Computed values

Q: What does ωB97M-V//ωB97X-D3(BJ) give for the formation of Nb(SiCl<sub>2</sub>F)F<sub>4</sub> from NbF<sub>5</sub> and SiCl<sub>2</sub> via gas-phase insertion (remark: this method missed its lab check on transition metals' reaction enthalpies)?
A: The reaction enthalpy at 298 K is -109.6 kJ/mol, the Gibbs energy of reaction at 100 °C and 1 bar is -54.0 kJ/mol, the Gibbs energy of reaction at 200 °C and 1 bar is -38.2 kJ/mol, the Gibbs energy of reaction at 300 °C and 1 bar is -22.6 kJ/mol and the Gibbs energy of reaction at 400 °C and 1 bar is -6.9 kJ/mol.

Q: What does CCSD(T)//PBE0-D3(BJ) give for the gas-phase reaction Sn(iBu)Cl3 → SnHCl3 + Me2C=CH2 (remark: not checked against measurements)?
A: The reaction enthalpy at 298 K is 120.2 kJ/mol.

Task: estimate the ωB97M-V//ωB97X-D3(BJ) result for the gas-phase silylation Al(CH3)2Cl + SiHCl3 → Al(SiCl3)(CH3)Cl + CH4 (remark: not checked against measurements).
Answer: reaction enthalpy at 298 K 3.4 kJ/mol, Gibbs energy of reaction at 100 °C and 1 bar 10.6 kJ/mol, Gibbs energy of reaction at 200 °C and 1 bar 13.5 kJ/mol, Gibbs energy of reaction at 300 °C and 1 bar 16.6 kJ/mol and Gibbs energy of reaction at 400 °C and 1 bar 19.8 kJ/mol

Q: What does ωB97M(2)//PBE0-D3(BJ) give for the gas-phase reaction As(NMe2)3 → AsH(NMe2)2 + MeN=CH2 (remark: not checked against measurements)?
A: The reaction enthalpy at 298 K is 103.6 kJ/mol.

Task: estimate the r2SCAN-D4//PBE0-D3(BJ) result for the gas-phase reaction Ga(iBu)3 → GaH(iBu)2 + Me2C=CH2 (remark: not checked against measurements).
Answer: reaction enthalpy at 298 K 96.6 kJ/mol

Task: estimate the ωB97M-V//ωB97X-D3(BJ) result for the gas-phase ligand exchange InCp + AlH3 → InH + AlH2Cp (remark: not checked against measurements).
Answer: reaction enthalpy at 298 K 76.3 kJ/mol, Gibbs energy of reaction at 100 °C and 1 bar 70.8 kJ/mol, Gibbs energy of reaction at 200 °C and 1 bar 69.6 kJ/mol, Gibbs energy of reaction at 300 °C and 1 bar 68.4 kJ/mol and Gibbs energy of reaction at 400 °C and 1 bar 67.2 kJ/mol

Task: estimate the ωB97M-V//ωB97X-D3(BJ) result for the gas-phase formation of Ti(OOH)Cl<sub>3</sub> and HCl from TiCl<sub>4</sub> and H<sub>2</sub>O<sub>2</sub> by protonolysis (remark: this method missed its lab check on transition metals' reaction enthalpies).
Answer: reaction enthalpy at 298 K -11.7 kJ/mol, Gibbs energy of reaction at 100 °C and 1 bar -10.4 kJ/mol, Gibbs energy of reaction at 200 °C and 1 bar -10.2 kJ/mol, Gibbs energy of reaction at 300 °C and 1 bar -10.2 kJ/mol and Gibbs energy of reaction at 400 °C and 1 bar -10.3 kJ/mol

Task: estimate the ωB97M(2)//PBE0-D3(BJ) result for the gas-phase reaction AlCl2F → AlClF + Cl (remark: not checked against measurements).
Answer: reaction enthalpy at 298 K 479.2 kJ/mol

Task: estimate the r2SCAN+rVV10//PBE0-D3(BJ) result for the gas-phase reaction WO2 → WO + O (remark: not checked against measurements; spin-orbit coupling is treated only roughly; a ground state's spin is unsure).
Answer: reaction enthalpy at 298 K 707.6 kJ/mol

Task: estimate the PBE0-D3(BJ) result for the gas-phase reaction cyclo[C(CH2CH3)CH2CH2CHCHCH] → cyclo[C(CHCH3)CH2CHCHCHCH] + H2 (remark: not checked against measurements).
Answer: reaction enthalpy at 298 K 113.0 kJ/mol and reaction entropy at 298 K and 1 bar 123 J/(mol K)

Task: estimate the ωB97M-V//ωB97X-D3(BJ) result for the gas-phase oxidative addition CuCp + H2 → CuH2Cp (remark: this method missed its lab check on transition metals' reaction enthalpies; a species has a lower, rearranged form; a species is a high-lying triplet, not what would really form).
Answer: reaction enthalpy at 298 K 222.4 kJ/mol, Gibbs energy of reaction at 100 °C and 1 bar 247.9 kJ/mol, Gibbs energy of reaction at 200 °C and 1 bar 255.3 kJ/mol, Gibbs energy of reaction at 300 °C and 1 bar 262.7 kJ/mol and Gibbs energy of reaction at 400 °C and 1 bar 270.1 kJ/mol

Task: estimate the r2SCAN-D4//ωB97X-D3(BJ) result for the gas-phase reaction Mo(CO)5 + Si(OH)(CH3)(OSiH3)2 → MoH(OSi(CH3)(OSiH3)2)(CO)5 (second reactant: a molecular model of a silanol beside a methyl; surface modeled: a low-k organosilicate) (remark: not checked against measurements; the product's new H bridges the metal and a ligand's carbon).
Answer: reaction enthalpy at 298 K 12.6 kJ/mol

Task: estimate the ωB97M(2)//PBE0-D3(BJ) result for the gas-phase reaction SiCl3(NMe2) → SiHCl3 + MeN=CH2 (remark: not checked against measurements).
Answer: reaction enthalpy at 298 K 169.1 kJ/mol

Task: estimate the optB88-vdW//PBE0-D3(BJ) result for the gas-phase reaction Al(CH3CH(CH2)CH3)2(acac) → AlH(CH3CH(CH2)CH3)(acac) + CH3C(CH2)CH3 (acac: acetylacetonate) (remark: the same calculation in ωB97M-V missed its lab check).
Answer: reaction enthalpy at 298 K 94.8 kJ/mol

Q: What does CCSD(T)//PBE0-D3(BJ) give for the gas-phase reaction SiH3N(C(CH3)(NCH3))(CH3) → SiHN(C(CH3)(NCH3))(CH3) + H2 (remark: not checked against measurements)?
A: The reaction enthalpy at 298 K is 117.3 kJ/mol.

Task: estimate the ωB97M-V//PBE0-D3(BJ) in PySCF result for the gas-phase reaction TeH(NiPr2) → TeH2 + iPrN=CMe2 (remark: not checked against measurements).
Answer: reaction enthalpy at 298 K 10.6 kJ/mol

Q: What does r2SCAN+rVV10//PBE0-D3(BJ) give for the gas-phase reaction Si(CH3)3(N(C(CH3)(NCH(CH3)2))(CH(CH3)2)) → CH3CH(CH3)NC(CH3)NC(CH3)CH3 + SiH(CH3)3 (remark: not checked against measurements)?
A: The reaction enthalpy at 298 K is 122.1 kJ/mol.

Q: What does PW6B95-D3(BJ)//ωB97X-D3(BJ) give for the gas-phase reaction SiCl3(CH2CH2CH3) + Si(NH2)4 → Si(NH2)3(NHSiCl2(CH2CH2CH3)) + HCl (second reactant: a molecular model of an amino group; surface modeled: silicon nitride) (remark: not checked against measurements)?
A: The reaction enthalpy at 298 K is 4.8 kJ/mol.

Q: What does ωB97M-V//ωB97X-D3(BJ) give for the vapor-phase ligand metathesis of NbF<sub>5</sub> with BH<sub>3</sub> giving NbHF<sub>4</sub> and BH<sub>2</sub>F (remark: not checked against measurements)?
A: The reaction enthalpy at 298 K is 9.1 kJ/mol, the Gibbs energy of reaction at 100 °C and 1 bar is 0.1 kJ/mol, the Gibbs energy of reaction at 200 °C and 1 bar is -2.4 kJ/mol, the Gibbs energy of reaction at 300 °C and 1 bar is -4.7 kJ/mol and the Gibbs energy of reaction at 400 °C and 1 bar is -7.0 kJ/mol.

Q: What does PBE0-D3(BJ)//ωB97X-D3(BJ) give for the homogeneous gas reaction RuCl2(CO)3 + SiH2 → Ru(SiH2Cl)Cl(CO)3 (bond insertion) (remark: the same calculation in ωB97M-V missed its lab check on transition metals' reaction enthalpies)?
A: The reaction enthalpy at 298 K is -374.6 kJ/mol.

Q: What does PW6B95-D3(BJ)//ωB97X-D3(BJ) give for the gas-phase reaction Hf(CH3O)3Cp + Si(NH2)4 → Hf(CH3O)2(NH2)Cp + Si(NH2)3(OCH3) (second reactant: a molecular model of an amino group; surface modeled: silicon nitride) (remark: not checked against measurements)?
A: The reaction enthalpy at 298 K is 24.5 kJ/mol.

Task: estimate the ωB97M(2)//PBE0-D3(BJ) result for the gas-phase reaction CH3N(CH3)CH2CH2NCH2 → CH3N(CH2)CH3 + CH2NCH2 (remark: not checked against measurements).
Answer: reaction enthalpy at 298 K 291.6 kJ/mol

Task: estimate the CCSD(T)//PBE0-D3(BJ) result for the gas-phase reaction InH2(nPr) → InH3 + propene (remark: not checked against measurements).
Answer: reaction enthalpy at 298 K 91.3 kJ/mol

Task: estimate the optB88-vdW//PBE0-D3(BJ) result for the gas-phase reaction Ru(MeCp)2 → Ru(cyclo[C(CH2)CHCHCHCH])(MeCp) + H (remark: not checked against measurements).
Answer: reaction enthalpy at 298 K 367.8 kJ/mol